amorphous In-Zn-O with In:Zn = 1:2, O atom (bonded to 3 Zn; 3.33 Å from the defect) at an O vacancy holding one H (charge -1; as H on metal; the missing O was bonded to 3 In and 1 Zn; nearest metals In at 2.2 Å, In at 2.2 Å, Zn at 2.3 Å, In at 2.3 Å and In at 3.1 Å); DFT (r2SCAN) (remark: such values missed their lab check; a learned potential made the glass; it may ionize in a larger cell; metals trap two of the electrons, and in HSE06 such forms are almost never as stable as charge +1); quadrupole coupling C_Q of ¹⁷O 4.67 MHz; field-gradient asymmetry η 0.29
antipolar orthorhombic (Pbca) ZrO2 with Ga on 12.5% of the cation sites and compensating vacancies on 3.12% of the O sites, clamped to the polar phase's (001) plane at +2% biaxial strain, in its own lowest orientation, one quasi-random Zr28Ga4O62 cell; DFT (LDA) (remark: not checked against measurements); energy relative to the monoclinic film 66.1 meV per formula unit
gaseous SnCl(OEt), name: chloro(ethoxo)tin; G0W0@ωB97X-D3(BJ)//ωB97X-D3(BJ) (remark: not checked against measurements); binding energy of occupied level 8 (counted from the highest, with levels of like energy grouped) 15.8 eV; binding energy of occupied level 9 (counted from the highest, with levels of like energy grouped) 16.7 eV; binding energy of occupied level 10 (counted from the highest, with levels of like energy grouped) 20.3 eV; binding energy of occupied level 11 (counted from the highest, with levels of like energy grouped) 23.9 eV; binding energy of occupied level 12 (counted from the highest, with levels of like energy grouped) 24.1 eV; binding energy of occupied level 13 (counted from the highest, with levels of like energy grouped) 30.1 eV
zinc-blende GaAs (F-43m), N on As's site next to Si on As's site, charge -1, Cs symmetry, atom: the defect's Si, with 4 Ga as neighbours; DFT (r2SCAN); on-site force constant (stiffest axis, with all other atoms held) 13.1 eV/Å²; on-site force constant (middle axis, with all other atoms held) 12.0 eV/Å²; on-site force constant (softest axis, with all other atoms held) 11.6 eV/Å²
gas-phase reaction of Rh(C2H4)2(acac) with SiH2Cl2 to give RhH(SiHCl2)(C2H4)2(acac), acac: acetylacetonate; PBE0-D3(BJ)//ωB97X-D3(BJ) (remark: the same calculation in ωB97M-V missed its lab check on activation energies); activation enthalpy at 298 K (from separated reactants, singlet path) 4.1 kJ/mol
near-interface O vacancy with 2 N substituted for 2 O beside it, for amorphous HfO2 on amorphous In2O3, d_int = 6.5 Å (in a-In2O3, from interface #1); HISS (remark: one site in one model; the glass itself may hold the carrier; involves a charge at which two N have bonded as N2 or its anion; the defect moves or rebonds away from this site; includes a wider rearrangement of the stack; the same calculation in HSE06 missed its lab check); transition level above valence band of amorphous In2O3 (+6/+5) 2.89 eV
surface reaction SiCl4(ads) → SiCl3(ads) + Cl(ads) on CoSi(100) (Co/Si termination, Co precoverage 20.5 nm⁻²), slab cell with a surface area of 1.17 nm²; harmonic transition-state theory on rev-vdW-DF2 (remark: this method missed its lab check on clean surfaces' barriers; may be too fast, as any rise to the separated fragments isn't counted; further bonds break past the saddle); log10 of the forward rate constant in s⁻¹ (200 °C) 9.6; log10 of the forward rate constant in s⁻¹ (300 °C) 10.1; log10 of the forward rate constant in s⁻¹ (400 °C) 10.4; log10 of the reaction probability per collision from the gas (300 °C) -0.8
AlSb (F-43m) with Mg on 6.25% of the Al sites (1.1×10²¹ cm⁻³), periodic array of neutral dopants, at the undoped r2SCAN+rVV10 lattice, no spin-orbit coupling; LAK on r2SCAN geometries (remark: not checked against measurements); energy of the conduction valley at L relative to the band edge (undoped host) 0.216 eV; change on doping in the energy of the conduction valley at L relative to the band edge 0.057 eV; energy of the conduction valley at Γ relative to the band edge (undoped host) 0.706 eV; change on doping in the energy of the conduction valley at Γ relative to the band edge 0.043 eV
amorphous Ga-Zn-O with Ga:Zn = 5:1, O atom (bonded to 3 Ga at 1.84 to 1.97 Å), no defects, quench #7; HSE06 on r2SCAN geometries (remark: such values missed their lab check; a learned potential made the glass); quadrupole coupling C_Q of ¹⁷O 6.20 MHz
2×1-reconstructed (100) face of silicon with one hydrogen atom chemisorbed on every dimer atom, band of the C-C stretch of CH bonded to two C (mixed with the bend of CH bonded to two C; the 3rd highest in wavenumber of 4 such; one mode per cell) at the reacting site after the step Si-H* + SiPh(OMe)3 → Si-SiPh(OMe)2* + MeOH, 1.2 nm² per periodic cell; DFT (PBEsol) (remark: not checked against measurements; the product may have lower forms; rough, from few k-points); infrared intensity (per cell, summed over both in-plane directions) 0.3 km/mol
4H-SiC, complex of a S atom occupying a C lattice site and a missing C atom, 4H polytype, charge +1, spin 1/2, on the hexagonal site of C and the quasi-cubic site of C, about Cs symmetry, nucleus: Si with 4 C at 1.87 to 1.90 Å, 3.07 Å from the atom with the most spin, mean of 2 alike; hybrid DFT (HSE06) (remark: rough, as it's sensitive to the k-mesh; the isotropic part lacks core polarization); isotropic ²⁹Si hyperfine coupling a -5.70 MHz; axial ²⁹Si hyperfine coupling b (A∥ = a + 2b) -2.49 MHz
HfZrO4 (#7), Fe atom occupying a Hf lattice site, polar orthorhombic phase, Hf and Zr in alternate (001) planes, charge +1, spin 5/2, about C1 symmetry, nucleus: O with 1 Fe at 1.86 Å and 2 Zr at 2.10 to 2.25 Å, 1.86 Å from the atom with the most spin; DD-PBE0 on HSE06 geometries (remark: a lower, rearranged state exists); isotropic ¹⁷O hyperfine coupling a -6.18 MHz; axial ¹⁷O hyperfine coupling b (A∥ = a + 2b) 2.74 MHz; quadrupole coupling eQVzz/h of ¹⁷O -5.48 MHz; net spin on the atom (in its Voronoi cell) 0.059 electrons